Calculated properties

compound; symmetry; theory; result
InGaO₃; R3m, No. 160; the study of doping limits (r2SCAN, against HSE06's band edges); "Fermi-level limit for hole doping, measured upward from the top of the valence band 1.14 eV; n-type pinning energy below the CBM -1.74 eV"
Zn₄BeO₅; Cmc2₁, No. 36; the study of doping limits (r2SCAN, against HSE06's band edges); "Fermi-level limit for hole doping, measured upward from the top of the valence band 0.20 eV; n-type pinning energy below the CBM -1.05 eV"
CuBS2; Pna21; the study of doping limits (r2SCAN, against HSE06's band edges); "Fermi-level limit for hole doping, measured upward from the top of the valence band -0.74 eV; n-type pinning energy below the CBM 1.98 eV"
NaAgAu₂Hf₂O₆; C2/m, No. 12; the study of doping limits (r2SCAN, against HSE06's band edges); "Fermi-level limit for hole doping, measured upward from the top of the valence band -0.21 eV; n-type pinning energy below the CBM 1.77 eV"
Tb₆PtBr₁₀; P-1, No. 2; the study of doping limits (r2SCAN+rVV10, against HSE06's band edges); Fermi-level limit for hole doping, measured upward from the top of the valence band -0.70 eV
CsGaSb₄Si₂Se₁₂; P-42c, No. 112; the study of doping limits (r2SCAN+rVV10, against HSE06's band edges); "Fermi-level limit for hole doping, measured upward from the top of the valence band 1.02 eV; n-type pinning energy below the CBM 0.72 eV; lower of the two doping limits, each measured into the gap from its band edge 0.72 eV"
In₄S₃; Pnnm, No. 58; the study of doping limits (r2SCAN, against HSE06's band edges); "Fermi-level limit for hole doping, measured upward from the top of the valence band 0.62 eV; n-type pinning energy below the CBM 0.02 eV"
In₇As₅Te₃; Cc, No. 9; the study of doping limits (r2SCAN+rVV10, against HSE06's band edges); "Fermi-level limit for hole doping, measured upward from the top of the valence band -0.06 eV; n-type pinning energy below the CBM -0.41 eV"